Computed values

A defect pair of a boron atom occupying an aluminum lattice site and the hydrogen interstitial (B_Al–Hᵢ) in aluminum nitride (charge 0, spin 1/2, about Cs symmetry, nucleus: Al with 4 N at 1.88 to 1.92 Å and 1 B at 2.46 Å, 2.46 Å from the atom with the most spin, mean of 2 alike) was studied in HSE (remark: this charge is never the stable one), where its e²qQ/h of ²⁷Al equals -2.20 MHz, its asymmetry parameter of the electric-field-gradient (EFG) tensor equals 0.72, its spin-up minus spin-down electron count in the atom's Voronoi cell equals 0.059 electrons, its local s-channel spin population (PAW-sphere projection) equals -0.001 electrons, its p-orbital spin population in the atom's PAW sphere equals 0.007 electrons and its d contribution to the site's PAW-sphere spin magnetisation equals 0.013 electrons.